Calculated properties

With SevenNet-0 (machine-learned potential), we obtain for trigonal MgZnBiI (P3m1) (remark: doubtful: it relaxed to a cell whose proportions differ from the given one's by over 8%) an average volume per atom of 36.0 Å3/atom.
With PBEsol, we obtain for rhombohedral ScTlSe2 (R-3m) (-1.2% [0001] uniaxial strain) an average volume per atom of 24.9 Å3/atom.
With PBE, we obtain for hexagonal Ca3Ni8Al4 (P63mc) an average volume per atom of 15.5 Å3/atom.
Calculations on Hf2AlC MAX phase (P63/mmc) with PBEsol yield an average volume per atom of 16.3 Å3/atom.
Calculations on orthorhombic Tl6SiGeF14 (Cmmm) with PET-OMat-S (machine-learned potential) yield an average volume per atom of 18.1 Å3/atom.
With PET-OMat-S (machine-learned potential), we obtain for C15 ZrMn2 (Fd-3m) an average volume per atom of 14.5 Å3/atom.
Calculations on ZrHf2SiO8 (P3m1) (at 8 GPa) with PBEsol yield an average volume per atom of 24.4 Å3/atom.
Calculations on In6SbAs2P3 (P31m) with PBE yield an average volume per atom of 29.0 Å3/atom.